DFT results

GaZnNb (Amm2, orthorhombic); r2SCAN meta-GGA; electrons per atom (filled shells, Nb 4d): 4.5; band centre from the Fermi level (filled shells, Nb 4d): -1.88 eV; electrons per atom (filled shells, Zn 3d): 9.9; band centre from the Fermi level (filled shells, Zn 3d): -7.74 eV; electrons per atom (filled shells, Ga 4s): 1.0; band centre from the Fermi level (filled shells, Ga 4s): -7.64 eV
AuPd$_{2}$Ni (R$\bar{3}$m, rhombohedral); r2SCAN meta-GGA; electrons per atom (filled shells, Ni 3d): 8.6; band centre from the Fermi level (filled shells, Ni 3d): -2.41 eV; electrons per atom (filled shells, Pd 4d): 9.4; band centre from the Fermi level (filled shells, Pd 4d): -2.73 eV; electrons per atom (filled shells, Au 5d): 9.7; band centre from the Fermi level (filled shells, Au 5d): -4.41 eV
Ga$_{3}$CuY$_{3}$Ge$_{2}$ (P$\bar{6}$2m, hexagonal); r2SCAN meta-GGA; electrons per atom (filled shells, Ga 4p): 2.2; band centre from the Fermi level (filled shells, Ga 4p): -3.49 eV; electrons per atom (filled shells, Ge 4s): 1.3; band centre from the Fermi level (filled shells, Ge 4s): -8.88 eV; electrons per atom (filled shells, Ge 4p): 2.9; band centre from the Fermi level (filled shells, Ge 4p): -2.90 eV
BiCmI6 (C2); r²SCAN+rVV10; electrons per atom (filled shells, I 5p): 5.2; band centre from the valence band top (filled shells, I 5p): -1.36 eV
FeNi$_{2}$Te$_{2}$ (P2$_{1}$/m, monoclinic); r2SCAN meta-GGA; electrons per atom (filled shells, Ni 3d): 8.9; band centre from the Fermi level (filled shells, Ni 3d): -1.93 eV; electrons per atom (filled shells, Fe 3d): 6.7; band centre from the Fermi level (filled shells, Fe 3d): -3.11 eV; electrons per atom (filled shells, Te 5s): 1.8; band centre from the Fermi level (filled shells, Te 5s): -12.43 eV
Sc$_{6}$SbP$_{2}$S$_{3}$ (C2/m, monoclinic); r2SCAN meta-GGA; electrons per atom (filled shells, P 3p): 4.1; band centre from the Fermi level (filled shells, P 3p): -3.55 eV; electrons per atom (filled shells, S 3p): 4.8; band centre from the Fermi level (filled shells, S 3p): -5.23 eV
MnVNb (Imma, orthorhombic); r2SCAN meta-GGA; electrons per atom (filled shells, Nb 4d): 4.3; band centre from the Fermi level (filled shells, Nb 4d): -2.02 eV; electrons per atom (filled shells, V 3d): 4.0; band centre from the Fermi level (filled shells, V 3d): -1.82 eV; electrons per atom (filled shells, Mn 3d): 5.8; band centre from the Fermi level (filled shells, Mn 3d): -2.20 eV
YCoRuSi2 (I-4m2, tetragonal); r2SCAN meta-GGA; electrons per atom (filled shells, Si 3p): 2.9; band centre from the Fermi level (filled shells, Si 3p): -3.64 eV